DFT results

We ran one-shot HSE06 on r²SCAN+rVV10 orbitals and geometries on a substrate-free HfO2 film 5 cation layers thick, cut parallel to the (100) plane of the cubic Fm-3m crystal (no adsorbates, symmetry imposed) (remark: not checked against measurements; keeps its phase only while its symmetry is held; the k-mesh can miss a band edge) and found that its electron affinity (from the bulk band edge, mean of both faces) is 3.33 eV.
When an isolated slab with 8 metal-atom layers built from bulk P21/c ZrO2 in the (110) orientation (with 3 adsorbed NH3 per face in a 39 Å² surface unit cell) is calculated with r²SCAN+rVV10 (remark: not checked against measurements; some molecules are loosely bound and turn easily; sensitive to the arrangement of H; the k-mesh can miss a band edge), the electron affinity (from the bulk band edge, mean of both faces) is 1.40 eV.